Computed values

crystal; method; calculated VBM–CBM gap [eV]
zincblende boron antimonide; PBEsol; 0.65